Simulation summary

r²SCAN+rVV10 run on lone Ti adatom on 1.5% biaxially compressed Au(111) (remark: the adatom is metastable, as it's lower once it enters or rearranges the surface) finished: distance to the nearest Au atom (at its lowest site) = 2.55 Å, height above the clean surface's outermost atom (at its lowest site) = 1.89 Å, Bader charge (at its lowest site) = 1.24 e, magnitude of its Hirshfeld spin moment (at its lowest site) = 1.81 μB